First-principles data

NiCu4Al5 in C2/m, (100) face, non-spin-polarized
functional: r2SCAN meta-GGA
E_surf: 1.75 J/m^2

NaBa8Ag7Te8F8 in I-4m2, (102) face
functional: r2SCAN+rVV10
E_surf: 0.51 J/m^2

AlS in R3m, (0001) surface
functional: r2SCAN+rVV10
E_surf: 0.12 J/m^2

LiAg7 in P4/mmm, (100) face
functional: r2SCAN meta-GGA
E_surf: 0.95 J/m^2

ZnGaAlO4 in Cmcm, (110) face
functional: r2SCAN meta-GGA
E_surf: 1.23 J/m^2

Ag2P3 in C2/m, (010) surface
functional: r2SCAN meta-GGA
E_surf: 0.66 J/m^2

Cu2HgSnSeS3 in Cm, (110) face
functional: r2SCAN meta-GGA
E_surf: 0.40 J/m^2

Y3Ag3Ga8 in Immm, (100) face
functional: r2SCAN meta-GGA
E_surf: 1.12 J/m^2

PaOs in Pm-3m, (221) face
functional: r2SCAN meta-GGA
remark: perhaps lowered by a distortion
E_surf: 1.08 J/m^2

Ti3V2Ge3 in P63/mcm, (10-10) surface
functional: r2SCAN+rVV10
E_surf: 2.35 J/m^2

Bi3O3S in R-3, (01-12) face
functional: r2SCAN meta-GGA
E_surf: 0.20 J/m^2

Y3Fe2Ga3O12 garnet, (110) face
functional: r2SCAN+U
E_surf: 2.07 J/m^2

Mg2InAsN4 in Pmn21, (230) surface
functional: r2SCAN meta-GGA
E_surf: 1.52 J/m^2

Ni16GeP5 in P-1, (001) face, non-spin-polarized
functional: r2SCAN meta-GGA
E_surf: 1.72 J/m^2

Mg7Pt2Au2 in Imm2, (132) face
functional: r2SCAN meta-GGA
E_surf: 1.05 J/m^2

HfTi2O6 in C2/m, (110) face
functional: r2SCAN meta-GGA
remark: perhaps lowered by a distortion
E_surf: 0.91 J/m^2